Calculated properties

Within DFT (PBEsol), a film with its surfaces parallel to the (110) planes of BeFeNiSi (beryllium iron nickel silicide) (about 8 Å thick, with Mg for the outermost Be) is found to have a density of states N(E) averaged over approximately E_F ± 0.2 eV of 0.609 states/eV per atom and a spin polarization P close to the Fermi level of -35.88 %.